compound & system & functional & remark & 2D density of O(film)···B(electrode) close contacts [per nm²] & minimum distance between O in the film and B in the electrode [Å] & average length of interfacial contacts between O atoms of the film and B atoms of the electrode [Å] & 2D density of Hf(film)···B(electrode) close contacts [per nm²] & minimum distance between Hf in the film and B in the electrode [Å] & average length of interfacial contacts between Hf atoms of the film and B atoms of the electrode [Å] \\
\hline
short-circuited ZrB$_{2}$(0001)/Hf$_{0.5}$Zr$_{0.5}$O$_{2}$(001)/ZrB$_{2}$(0001) capacitor with a polar Pca2_1 film and B-terminated electrodes & 8 cation planes thick, ordered alloy, AlB2-type ZrB2 strained to fit the film, abrupt single-domain model, polarization counted from cubic fluorite, at the interface that the polarization points away from & r²SCAN+rVV10 & not checked against measurements & 15.1 & 1.47 & 1.52 & 11.4 & 2.45 & 2.84 \\